At the r2SCAN with HSE06 band edges level, the point defect Nb_B in c-boron arsenide (remark: a charge may not be stable) shows a most positive stable charge state of 2 e and a lowest stable defect charge state of -2 e. According to ωB97M-V/SMD//B3LYP-D4, the aqueous cleavage of the Si-O bond of Si(OH)3-OAl(OH)3⁻ (a cluster model of a silicate of Al) by water (helped by H3PO4) (3 further explicit waters, etchant at 1 mol/L, associative path) (remark: this method missed its lab check; the metal has fewer neighbors than in many solids, so may react far more easily than its film; the metal may hold too few waters; forms with a further bridge, which can be much lower, were left out) has a log10 of the Eyring rate constant per bond (s⁻¹) at 25 °C and 1 M etchant of 0.0. According to RPBE ΔSCF on r2SCAN+rVV10 geometries, an O atom (in O2; bonded to O, and to 2 Pt of the surface) of reacted O3 (split into O2 (on Pt) and O (on Pt)) on bare (111)-oriented platinum surface (coverage = 0.94/nm2) (remark: other products may be lower) has an O 1s binding energy (referenced to the Fermi level, calibrated to one measured line) of 531.44 eV. According to DD-PBE0 on HSE06 geometries, Mn on Ga's site next to Si on Ga's site in wurtzite GaN (space group P63mc) (charge +1, spin 2, about Cs symmetry, nucleus: Ga with 4 N at 1.93 to 1.95 Å, 3.23 Å from the atom with the most spin, mean of 2 alike) has a ⁶⁹Ga quadrupolar coupling constant C_Q of -2.41 MHz and a spin-up minus spin-down electron count in the atom's Voronoi cell of 0.013 electrons. According to DFT (r2SCAN), Zn₂SnO₄ (P₄₁₂₂) with W/(W+Sn) = 6.25% (7.7×10²⁰ cm⁻³) (periodic dopants in the neutral charge state, lattice vectors of the r2SCAN-relaxed undoped host, spin-orbit effects omitted) (remark: not checked against measurements; dopant states pin the Fermi level, so the carrier count is an estimate) has a centroid of the minority-spin W d resonance in the conduction band, measured from the valence band maximum of 3.59 eV, a lower band edge of the minority-spin W d states inside the conduction band, above E_V of 3.37 eV, a top of the minority-spin W d-derived conduction-band states, measured from the valence band maximum of 3.94 eV, an occupation of the minority-spin W d state in the CB of 0.0 % and a percentage of the minority-spin W d level in the conduction band residing on the W atom of 62 %. According to B3LYP-D4/C-PCM, the second TS of F⁻-induced Zr–O bond scission in aqueous Zr(OH)F₂-OZr(OH)₃ (a molecular model of ZrO₂) (3 further explicit waters, etchant at 1 mol/L, a path on which the metal first binds the new group; at this point: H transfer) has a Zr–O distance to the leaving group of 2.046 Å and a magnitude of the imaginary frequency ν‡ of 1232 cm⁻¹. At the r2SCAN on r2SCAN+rVV10 geometries level, a C atom (in C4H12N2Sb; bonded to 3 H and N; 1.2 Å above the adsorbate-free surface's top heavy atom) of the adsorbed product of the step O-H* + Sb(NMe2)3 → O-Sb(NMe2)2* + HNMe2 on monoclinic HfO₂(1̄11) hydroxylated to 2.3 bridged and 2.3 terminal OH groups/nm² (coverage = 0.76/nm2) (remark: the product may have lower forms) shows an atoms-in-molecules (AIM) charge on C in the ground state of 0.25 e. According to harmonic transition-state theory on RPBE//rev-vdW-DF2, the reaction Si2H6* → 2 SiH3* on Si-terminated PtSi(011) (axes b < a < c) precovered with 5.1 F per nm² (1.58 nm² cell) (remark: it may split as it lands; only an estimate, as no saddle converged; the reactant is unbound in this method, so this means little) has a log10(k_1/s⁻¹), forward step, T = 200 °C of -11.8, a log10(k_1/s⁻¹), forward step, T = 300 °C of -7.6 and a log10(k_1/s⁻¹), forward step, T = 400 °C of -4.5. According to LAK on r2SCAN geometries, a Ga atom (bonded to 4 O; 3.38 Å from the defect) at an O vacancy (charge +2; the missing O was bonded to 1 In and 2 Ga; nearest metals Ga at 2.4 Å, Ga at 2.6 Å, In at 2.6 Å, In at 3.0 Å and Ga at 3.1 Å) in amorphous In-Ga oxide (In:Ga = 1:5) (remark: such values missed their lab check; a learned potential made the glass; includes a lasting rearrangement of the glass) has a ⁷¹Ga QCC (C_Q) of -13.9 MHz. At the PW6B95-D3(BJ)//ωB97X-D3(BJ) level, the gas-phase ligand exchange Mo(N(CH₃)₂)4 + Al(CH₃)₃ → Mo(N(CH₃)₂)3(CH₃) + Al(N(CH₃)₂)(CH₃)₂ (remark: not checked against measurements; the saddle lies below the separated products) shows an activation enthalpy at 298 K relative to the separated reactants on the singlet surface of -8.6 kJ mol⁻¹. At the DFT (r2SCAN) level, the O_C–Sc_Si center in 4H-silicon carbide (most stable geometry for each charge state) (remark: not checked against measurements) shows a minimum eigenvalue of the elastic dipole tensor P(q = +1), electron chemical potential at the VBM (positive for a defect that expands the host) of 0.3 eV, an intermediate principal value of the elastic dipole tensor (positive = expansive) for charge state +1, Fermi level at the VBM of 10.0 eV and a highest elastic dipole principal value for the defect with charge +1, Fermi level at the top of the valence band (expansion positive) of 16.6 eV. According to G0W0@ωB97X-D3(BJ)//ωB97X-D3(BJ), gaseous W(C2Me2)(CO)4 (name: (2-butyne)tetracarbonyltungsten) (remark: not checked against measurements) has a binding energy of occupied level 13 counted down from the HOMO, degenerate levels counted once of 15.3 eV, a binding energy of occupied level 14 counted down from the HOMO, degenerate levels counted once of 15.9 eV, a binding energy of occupied level 15 counted down from the HOMO, degenerate levels counted once of 16.5 eV, a binding energy of occupied level 16 counted down from the HOMO, degenerate levels counted once of 16.6 eV, a binding energy of occupied level 17 counted down from the HOMO, degenerate levels counted once of 18.3 eV and a binding energy of occupied level 18 counted down from the HOMO, degenerate levels counted once of 18.8 eV. At the HSE06 on r2SCAN geometries level, an O atom (bonded to 3 In and 1 Zn; 3.20 Å from the defect) at an O vacancy (charge 0; the missing O was bonded to 2 In and 2 Zn; nearest metals Zn at 1.5 Å, In at 1.9 Å, In at 2.0 Å, Zn at 2.9 Å and Zn at 3.5 Å) in amorphous InGaZnO_x (In/Ga/Zn molar ratio 5/1/3) (remark: such values missed their lab check; a learned potential made the glass; the structure isn't a minimum in HSE06) shows a ¹⁷O quadrupole coupling C_Q (eQV_zz/h) of -2.23 MHz. According to DFT (r2SCAN), a Ga atom (bonded to 4 O; 3.67 Å from the defect) at interstitial H (charge -1; as a hydroxyl; nearest metals Ga at 2.6 Å, In at 2.7 Å, In at 2.9 Å, In at 2.9 Å and Ga at 2.9 Å) in amorphous ternary oxide containing indium and gallium in a mole ratio of 1 to 1 (remark: not checked against measurements; a learned potential made the glass; metals trap two of the electrons, and in HSE06 such forms are almost never as stable as charge +1; without the cell's charged background, about 0.2 eV higher per unit of positive charge; with the core hole its sign may differ) has an initial-state ΔBE(Ga 1s) vs. the Ga mean in the defect-free film of 0.00 eV and an initial-state chemical shift of the Ga 1s XPS binding energy from the same atom's defect-free value of -0.02 eV. According to DD-r2SCAN, the Ta_Zr–V_O center in m-zirconium dioxide (most stable geometry for each charge state) (remark: not checked against measurements) has a transition level ε(0/-) measured from the VBM of 5.38 eV, a pressure coefficient of ε(0/-1) − E_V of 5 meV/GPa and a pressure coefficient of the depth of the (0/-1) charge transition level below the conduction band edge of -3 meV/GPa. At the DFT (r2SCAN) level, an O atom (bonded to 1 In and 3 Zn; 3.33 Å from the defect) at an O vacancy (charge +2; the missing O was bonded to 2 In and 2 Zn; nearest metals Zn at 2.2 Å, In at 2.5 Å, Zn at 2.6 Å, In at 2.6 Å and Zn at 3.3 Å) in amorphous In-Zn oxide (In:Zn = 1:2) (remark: not checked against measurements; a learned potential made the glass; without the cell's charged background, about 0.2 eV higher per unit of positive charge; with the core hole its sign may differ) shows an initial-state ΔBE(O 1s) vs. the O mean in the defect-free film of 0.55 eV and an initial-state chemical shift of the O 1s XPS binding energy from the same atom's defect-free value of 0.35 eV. According to r2SCAN+rVV10, the point defect Na_Mg in ordered Mg₀.₅Zn₀.₅Se (space group P4̄m2) (alloy with ordered site occupancies) has a shortest Na–Se bond length, q = +1 of 2.71 Å, a Na displacement from the ideal lattice site, charge state +1 of 1.93 Å, a shortest Na–Se bond length, q = 0 of 2.68 Å and a Na displacement from the ideal lattice site, charge state 0 of 0.13 Å. At the DFT (r2SCAN) level, (V_O + S) near the interface of β-Ga₂O₃(2̄01) with overlying amorphous Al₂O₃ (z = 1.1 Å into amorphous Al₂O₃, with z = 0 at interface 1) (remark: one site in one model; one charge is only metastable; the glass itself may hold the carrier; the passivant doesn't stay bonded at the defect; includes a wider rearrangement of the stack; the same calculation in HSE06 missed its lab check) shows an ε(+5/+4) above the β-Ga₂O₃ valence band maximum of 0.22 eV. At the HSE06+D3(BJ) level, an O vacancy in the near-interface region of amorphous Al₂O₃ on a single MoS₂ layer (3.8 Å deep in the a-Al₂O₃ layer measured from interface 2, bonded to 3 Al) (remark: one site in one model; one charge is only metastable; not converged with the cell's size; this method missed its lab check; includes rebonding) shows a frozen-geometry 0 → +1 transition level above the valence-band top of monolayer MoS₂ of 0.24 eV, a structural relaxation energy after vertical charging, q = 0 to q = +1 of 2.21 eV and a ΔQ between the relaxed geometries of charge states +1 and 0 of 14.4 amu^½ Å. According to RPBE on r2SCAN+rVV10 geometries, a ferroelectric Pca2_1 Hf₀.₅Zr₀.₅O₂(001) film sandwiched between N-terminated MoN(0001) electrodes under short-circuit conditions (thickness = 8 cation planes, ordered alloy configuration, misfit strain applied to the NiAs-type MoN electrodes, abrupt interfaces and a single domain assumed, polarization w.r.t. nonpolar cubic fluorite) (remark: the same calculation in r2SCAN+rVV10 missed its lab check; the electrode is strained by up to 8.1%; an electrode reconstructed; includes any change in the interface's bonding) has a ΔΦ_B for electrons (P away from electrode − P toward electrode) of -0.69 eV. According to LC-ωPBE-D3(BJ)/SMD//B3LYP-D4, hydrolytic cleavage of the indium–nitrogen bond of the InN model compound InF₂(H₂O)-NHIn(OH)₂(H₂O) by H₃O⁺ in aqueous acid (hydrolytic pathway, 1 M etchant, 3 added explicit waters) (remark: this method missed its lab check; the metal has fewer neighbors than in many solids, so may react far more easily than its film; the metal may hold too few waters; ωB97M-V's barriers on metals are below measured ones; forms with a further bridge, which can be much lower, were left out) has a largest free energy barrier at 25 °C measured from the reactants or any preceding minimum of 77.8 kJ mol⁻¹ and a log10 of the Eyring rate constant per bond (s⁻¹) at 25 °C and 1 M etchant of -0.8. According to HISS, an O vacancy with 2 La in place of 2 Hf beside it near the interface of amorphous HfO2 on monolayer WS2 (z = 1.1 Å into amorphous HfO₂, with z = 0 at interface 1) (remark: one site in one model; a metastable level in HSE06; a nearby site is lower; a lower state of another sort isn't counted; involves a charge at which the stack's own anions bond to each other; the same calculation in HSE06 missed its lab check) has a (+2/+1) charge transition level above the VBM of monolayer WS₂ of 0.85 eV. According to LAK on r2SCAN geometries, an O atom (of a hydroxyl; neighbours Ga at 1.92 Å (which has 4 O), In at 2.17 Å (6 O), In at 2.46 Å (6 O); H at 0.998 Å; 1.0 Å from the defect) at interstitial H (charge +1; as a hydroxyl; nearest metals Ga at 2.5 Å, In at 2.6 Å, Ga at 2.6 Å, In at 2.7 Å and In at 2.8 Å) in amorphous InGaZnO_x (In/Ga/Zn molar ratio 3/2/1) (remark: such values missed their lab check; a learned potential made the glass) has a ¹⁷O quadrupole coupling C_Q (eQV_zz/h) of -4.68 MHz and a η_Q of 0.38. At the DFT (r2SCAN) level, a nitrogen dangling bond with three Ga neighbours plus an added F atom, near the interface of SiO₂ grown on the polar faces of GaN (N-face GaN(0001̄)/SiO₂, interface no. 2, 1.0 Å on the GaN side) (remark: one site in one model; shallow levels aren't counted; a lower structure may be missing; the passivant doesn't stay bonded at the defect; the defect moves or rebonds away from this site) shows a q(E_F = E_VBM), GaN of 0.00 e and a stable defect charge state at E_F = E_C of GaN of -2 e.